Computed values

Sc8As3PSe4 (R-3m), B(Se) (site 1 of 2), 1 of 8 replaced; r2SCAN+SOC; substitutional energy 3.27 eV
SnPt2S4Se2 (P3m1), Sb(Sn), 1 of 4 replaced; HSE06+D3(BJ) (remark: doubtful: it includes the strain energy of another functional's geometry); substitutional energy 1.22 eV
AlB2-type MgB2 (P6/mmm), Ru(Mg), 1 of 18 replaced; PET-OMAD-S (machine-learned potential); substitutional energy -0.74 eV
β-HgS (F-43m), Ga(Hg), 1 of 27 replaced; r2SCAN+D3(BJ); substitutional energy -1.10 eV
Zr4C2TeSe (P-6m2), Hf(Zr) (site 1 of 2), 1 of 16 replaced; DFT-r2SCAN; substitutional energy 0.18 eV
Ta2NbV2N5 (P3m1), Ti(V) (site 1 of 2), 1 of 8 replaced; DFT-HSE06 (remark: doubtful: it includes the strain energy of another functional's geometry); substitutional energy -0.68 eV
Bi2TeO5 (Aem2), P substituting for Bi (3-fold site), 1 in 8; r2SCAN+D3(BJ); substitutional energy -0.83 eV
HfSnPt2Se8 (P2/m), Rh(Pt) (site 2 of 2), 1 of 4 replaced; rMS-RPBEl (remark: doubtful: it includes the strain energy of another functional's geometry); substitutional energy 0.20 eV
Mg4LaCu (P-62m), Sn(Mg) (next to 2 Cu, 2 La and 8 Mg), 1 of 24 replaced; DFT-r2SCAN (remark: doubtful); substitutional energy -1.20 eV
Sc3Pd2Zn7 (C2/m), Cd(Pd), 1 of 6 replaced; DFT-r2SCAN; substitutional energy 0.90 eV
Y4Ag3Zn (P4/mmm), Sn substituting for Zn, 1 in 4; DFT-r2SCAN (remark: doubtful); substitutional energy -0.73 eV
wolframite-type ScTaO4 (P2/c), Zn(Sc), 1 of 4 replaced; DFT-r2SCAN; substitutional energy 8.18 eV
BaN6 (P2_1/m), Sr(Ba), 1 of 4 replaced; r2SCAN+D4 (remark: doubtful: it includes the strain energy of another functional's geometry); substitutional energy 0.20 eV
Ti5ZnGa2 (C2/m), Al(Zn), 1 of 4 replaced; PET-OMAD-S (machine-learned potential); substitutional energy -0.61 eV
Ga3Al4PAs6 (Cm), Cd(Ga) (next to 2 As and 2 P), 1 of 6 replaced; DFT (LDA) (remark: doubtful: it includes the strain energy of another functional's geometry); substitutional energy 1.24 eV
CaCrF5 (C2/m), Mn substituting for Cr (site 1 of 2), 1 in 4; WC (remark: doubtful: it includes the strain energy of another functional's geometry); substitutional energy 0.88 eV